Simulation summary

MnFeCoNi (Pmmm), P = 3 GPa by PBEsol => theoretical E_gap 0.0 eV
MgSbF5 (P-1), fixed MgAuF5 cell by HSE06 => theoretical E_gap 3.1 eV